DFT results

At the DD-RSH-CAM level, a Sn-on-Te substitution (Sn_Te) in alpha-germanium(II) telluride (R3m) shows a (0/-) charge transition level above the VBM of 0.00 eV, a (0/-) charge transition level below the CBM of 0.56 eV, a (-/2-) charge transition level above the VBM of 0.00 eV and a (-/2-) charge transition level below the CBM of 0.56 eV.
According to r2SCAN, rhombohedral Ag₂PtPd (R3m) has a zz component of the Pt electric-field-gradient tensor in its principal axis system of -3.01 ×10²¹ V/m² and a ηQ(Pt) of 0.00.
At the r2SCAN level, monoclinic Ga₂Se₂S (Cc) shows a Ga root mean square displacement (1D RMSD) at 298 K of 0.104 Å, a Se root mean square displacement (1D RMSD) at 298 K of 0.100 Å and a S root mean square displacement (1D RMSD) at 298 K of 0.123 Å.
At the r²SCAN+rVV10 level, YBO₃(100) on SnSe(010) (Cmcm) shows an ideal work of separation of 0.61 J m⁻² and an interface dipole barrier of -0.50 eV.
According to r²SCAN + spin-orbit coupling, cubic AlZnNiCo (F4̄3m) has a magnetic anisotropy constant K of 0.14 MJ/m³ and a magnetic anisotropy ΔE of 0.041 meV per magnetic atom.
According to r²SCAN with HSE06 band edges, a Fe-on-Mg substitution (Fe_Mg) in trigonal CdMg₂O₃ (P3̄m1) has a classical energy barrier to non-radiative electron capture by the defect in charge state +2 of 0.55 eV.
According to r²SCAN + spin-orbit coupling, monoclinic La₄N₂Se₂S (C2/m) (remark: The undoped crystal's own electrons and holes change the coefficient by 10 μV/K or more up to 10¹⁸ per cm³ at 900 K, and the second set's often at heavier doping and lower temperature too. Those values hang on the gap, and on giving electrons and holes the same relaxation time. r2SCAN usually makes a gap too narrow. HSE06 gives these bands a gap of 1.62 eV) has an intrinsic S at 600 K of 11 μV/K.
At the r2SCAN level, monoclinic Zn₂Ti₅ (C2/m) shows a number of interstitial electrons per formula unit of 0.33.
According to r2SCAN, FeB-type LaSi (Pnma) has a distance between nearest silicon atoms of 2.50 Å and a distance between the nearest lanthanum and silicon atoms of 3.16 Å.
According to r2SCAN, orthorhombic Pt₂Rh₂La₃Ge₄ (Immm) has a zz component of the Rh electric-field-gradient tensor in its principal axis system of 0.38 ×10²¹ V/m², a ηQ(Rh) of 0.44, a zz component of the Pt electric-field-gradient tensor in its principal axis system of 42.6 ×10²¹ V/m² and a ηQ(Pt) of 0.34.
At the r²SCAN+rVV10 with HSE06 band edges level, PbSe(100) grown on NiO(100) (remark: this method missed its lab check) shows a conduction band lineup (film measured from the substrate) of -3.28 eV.
According to r²SCAN+rVV10, monoclinic PuPa₂Tl₃Te₆ (C2/m) has an avg. Bader charge (Tl) of 0.48 e, an avg. Bader charge (Pa) of 1.74 e, an avg. Bader charge (Pu) of 1.41 e and an avg. Bader charge (Te) of -1.06 e.
At the r²SCAN+rVV10 level, IrSbS4 (C2/m) shows a zz component of the Ir electric-field-gradient tensor in its principal axis system of -5.11 ×10²¹ V/m², a ηQ(Ir) of 0.92, a magnitude of the Ir quadrupole coupling constant of 101 MHz and an Ir NQR frequency ν_NQR (highest line) of 57.1 MHz.
According to r²SCAN + spin-orbit coupling, hole transport in monoclinic Ta₃YN₆ (P2₁/m) (remark: The undoped crystal's own electrons and holes change the coefficient by 10 μV/K or more up to 10¹⁹ per cm³ at 900 K, and the second set's often at heavier doping and lower temperature too. Those values hang on the gap, and on giving electrons and holes the same relaxation time. r2SCAN usually makes a gap too narrow. HSE06 gives these bands a gap of 1.29 eV) has a peak relaxation-time-normalized power factor at 300 K with S at least 100 μV K⁻¹ in absolute value of 8.8 ×10¹⁰ W/(m K² s).
At the r²SCAN + spin-orbit coupling level, hole transport in monoclinic Rb₂Si₂O₅ (rubidium disilicate) (C2/c) (remark: The holes are so heavy that they may hop rather than move in bands, which the calculation assumes) shows a peak relaxation-time-normalized power factor at 300 K of 5.2 ×10¹⁰ W/(m K² s), a peak relaxation-time-normalized power factor at 600 K of 4.6 ×10¹⁰ W/(m K² s) and a peak relaxation-time-normalized power factor at 900 K of 4.7 ×10¹⁰ W/(m K² s).
At the r²SCAN + spin-orbit coupling level, tetragonal Al₂FeNb (P4/mmm) shows a mL(Fe) with spins along the c direction of 0.039 Bohr magnetons and an orbital moment μL of Fe for spins parallel to the a axis of 0.038 Bohr magnetons.
At the r²SCAN + spin-orbit coupling level, rhombohedral Ti₃CoCu₂S₈ (R3̄m) shows a magnetic anisotropy constant K of -0.086 MJ/m³ and a magnetic anisotropy ΔE of -0.13 meV per magnetic atom.
At the r2SCAN level, the 197Au Mössbauer spectrum of hexagonal Al₃Au₃Mn₂ (P6₃/mcm) shows a Mössbauer quadrupole splitting of gold of 2.40 mm/s, a zz component of the Au electric-field-gradient tensor in its principal axis system of 21.6 ×10²¹ V/m² and a ηQ(Au) of 0.55.
According to r²SCAN with HSE06 band edges, a Pb-on-Bi substitution (Pb_Bi) in cubic SnBi₁₂O₂₀ (I23) (in the growth regime where the defect forms most readily) has a charge-state +1 formation energy (EF at the VB maximum) of -0.02 eV.
According to r2SCAN, the 193Ir Mössbauer spectrum of orthorhombic IrCo₅Cr₂ (Amm2) has a Mössbauer quadrupole splitting of iridium of 1.81 mm/s, a zz component of the Ir electric-field-gradient tensor in its principal axis system of 11.7 ×10²¹ V/m² and a ηQ(Ir) of 0.11.
According to r²SCAN+U with HSE06's shift, amorphous Bi54La26Hf20 oxide (remark: a learned potential made the glass) has a calculated band gap energy by the Tauc method of 3.290 eV and an index of refraction at 633 nm of 2.230.
Experiment gives SnSe (Pnma) a formation enthalpy of -88.6 kJ/mol. According to MS2, orthorhombic stannous selenide (Pnma) has a heat of formation of -0.4 eV/atom.
At the r²SCAN with HSE06 band edges level, a Mg-on-In substitution (Mg_In) in trigonal AlInAg₂O₄ (P3̄m1) (equilibrated with the crystal's decomposition phases) shows a formation energy with the Fermi level at midgap of -0.03 eV.
At the r²SCAN + spin-orbit coupling level, hexagonal Co₃CrSc₂ (P6₃/mmc) shows a magnetic anisotropy constant K of 0.50 MJ/m³, a magnetic anisotropy ΔE of 0.068 meV per magnetic atom, an anisotropy field of 2.8 T, a hardness parameter κ of 1.74 and a theoretical maximum energy product of 41 kJ/m³.
According to HSE06, monoclinic Cs₂LiMnC₆N₆ (C2/m) has a calculated Eg (direct) of 2.46 eV.
According to r²SCAN + spin-orbit coupling, tetragonal Pt₄PdRh₃ (I4/mmm) has a mL(Pd) with spins along the c direction of 0.018 Bohr magnetons, a mL(Pt) with spins along the c direction of 0.074 Bohr magnetons, an orbital moment μL of Pd for spins parallel to the a axis of 0.002 Bohr magnetons and an orbital moment μL of Pt for spins parallel to the a axis of 0.077 Bohr magnetons.
At the r²SCAN+rVV10 level, triclinic C₁₄H₁₈HgI₂N₂ (P1̄) shows a zz component of the Hg electric-field-gradient tensor in its principal axis system of -24.2 ×10²¹ V/m², a ηQ(Hg) of 0.63, a magnitude of the Hg quadrupole coupling constant of 227 MHz and a Hg NQR frequency ν_NQR (highest line) of 121 MHz.
According to r2SCAN, ScAlIrO6 (P-31c) has a zz component of the Ir electric-field-gradient tensor in its principal axis system of 5.87 ×10²¹ V/m², a ηQ(Ir) of 0.05, a magnitude of the Ir quadrupole coupling constant of 116 MHz and an Ir NQR frequency ν_NQR (highest line) of 58.0 MHz.
At the HSE06 with a spin-orbit shift level, the 2D heterostructure BiBrTe/HfSe₂ shows a calculated Eg(bottom layer) of 1.132 eV and a calculated Eg(top layer) of 1.226 eV.
According to r2SCAN, monoclinic Cr₂Y₂C₃ (C2/m) has a DOS(EF) of 0.33 per eV per atom.
At the r2SCAN level, orthorhombic AlIr₂Hf₂ (Immm) shows a magnitude of the Ir quadrupole coupling constant of 431 MHz and an Ir NQR frequency ν_NQR (highest line) of 246 MHz.
At the r2SCAN level, Sr on La's site next to interstitial H in rhombohedral LaAlO3 (R-3c) shows a (0/2-) charge transition level above the VBM of 3.63 eV.